Simulation summary

Calculations on one B atom on free-standing h-BN monolayer with a four-atom pore (one N plus its three neighbours removed) lined by 6 substitutional O (where it lands) with rev-vdW-DF2 on r2SCAN+rVV10 geometries (remark: bonds of the sheet break open) yield a net magnetic moment of 1 μ_B.

Calculations on near-interfacial O_i defect in an a-HfO2/a-InGa3Zn2O8 stack (0.0 Å into the amorphous HfO2 from interface 2, bonded to 2 O at charge +2, bonded to 2 Hf + 1 In + 1 Zn at charge -2) with HSE06 (remark: one site in one model; the defect moves or rebonds away from this site) yield a M_tot (spin) for charge state 0 of 0.00 μ_B, a shortest bond length of the O atom, to Zn, charge state 0 of 2.036 angstrom and an intrinsic atomic orbital (IAO) partial charge of O in charge state 0 of -0.93 e.